Simulation summary

gaseous RhCp(CO)(PF3) (name: carbonyl(cyclopentadienyl)(trifluorophosphine)rhodium) was studied in r2SCAN-D4//ωB97X-D3(BJ) (remark: not checked against measurements), where its VIE equals 7.68 eV, its adiabatic IE equals 7.39 eV, its AEA equals 0.92 eV and its vertical photodetachment energy of the anion equals 1.63 eV.
gaseous SiH3OO (name: silylperoxyl radical) was studied in B2GP-PLYP-D3(BJ)//ωB97X-D3(BJ) (remark: not checked against measurements), where its VIE equals 10.48 eV, its vertical first electron affinity equals 1.12 eV, its adiabatic electron affinity (rearranged anion) equals 2.62 eV and its VDE (rearranged anion) equals 3.97 eV.
gaseous Mg(NH2)2 (name: diamidomagnesium) was studied in r2SCAN-D4//ωB97X-D3(BJ) (remark: not checked against measurements), where its VIE equals 7.96 eV, its adiabatic IE equals 7.98 eV, its AEA equals 0.30 eV and its vertical photodetachment energy of the anion equals 0.82 eV.
gaseous Ti(SH) (name: (sulfanyl)titanium) was studied in CCSD(T)//ωB97X-D3(BJ) (remark: not checked against measurements; not a one-electron transition, so may not be a spectrum's first strong band), where its VIE equals 6.71 eV.
Within r2SCAN-D4//ωB97X-D3(BJ), gaseous Fe(CO)4(NCMe) (name: (acetonitrile)tetracarbonyliron) (remark: not checked against measurements; the double hybrid and the other functionals disagree) is found to have a VIE of 7.56 eV, an adiabatic IE of 6.95 eV and an adiabatic electron affinity for forming the anion as weakly bound fragments of 1.88 eV.
Within r2SCAN-D4//ωB97X-D3(BJ), gaseous NbI (name: niobium monoiodide) (remark: not checked against measurements) is found to have a VIE of 7.11 eV and an adiabatic IE of 7.10 eV.
gaseous BiOCl (name: chlorooxobismuth) was studied in B2GP-PLYP-D3(BJ)//ωB97X-D3(BJ) (remark: not checked against measurements), where its VIE equals 10.24 eV, its adiabatic IE equals 9.80 eV, its vertical first electron affinity equals 1.65 eV, its AEA equals 1.99 eV and its vertical photodetachment energy of the anion equals 2.00 eV.
gaseous CoF2 (name: cobalt difluoride) was studied in CCSD(T)//ωB97X-D3(BJ) (remark: not checked against measurements), where its VIE equals 11.43 eV and its adiabatic IE equals 11.16 eV.